LAK on r2SCAN geometries gives an O vacancy holding one H (charge 0; as H on metal; the missing O was bonded to 3 In and 1 Zn; nearest metals Zn at 2.3 Å, In at 2.3 Å, In at 2.3 Å, In at 2.6 Å and In at 3.0 Å) in amorphous In-Ga-Zn oxide (In:Ga:Zn = 1:3:6) (remark: not checked against measurements; a learned potential made the glass; it may ionize in a larger cell; this form is never the stable one in HSE06) a second-moment width √M2 of the full In, Ga and H ESR hyperfine envelope of 511.4 mT, a second-moment width √M2 of the full In, Ga and H ESR hyperfine envelope omitting the nucleus with the largest share of M2 of 39.7 mT and a spin-density participation ratio normalised to a cell of about 150 atoms of 0.062.